Simulation summary

Compound & Symmetry & System & Functional & γ$_{surf}$ [J m-2] \\
\hline
MnPd$_{15}$Se$_{32}$ & P$\bar{1}$, #2 & (1$\bar{1}$1) facet & r²SCAN & 0.6 \\